Q: What does PBE+D3(BJ) give for CuPt-ordered GaP$_{0.5}$As$_{0.5}$(11$\bar{2}$0) surface (3.9 Å film)?
A: The IP is 5.37 eV.

Task: estimate the PBE result for the (11-20) surface of SiGe (space group P-3m1) (4.0 Å film, hydrogen-capped).
Answer: IP 5.50 eV